Calculated properties

When ordered In₀.₂₅Al₀.₇₅Sb (I4̄2m, #121) (biaxially strained by +1% in the (100) plane) is calculated with r2SCAN, the lattice constant c is 12.65 Å, the density is 4.562 g/cm3, the mean nearest-neighbour (NN) spacing is 2.701 Å, the smallest first-neighbour distance of indium is 2.829 Å, the d_max from In to its first coordination shell is 2.829 Å and the εzz (z normal to the (100) plane) is -0.976 %.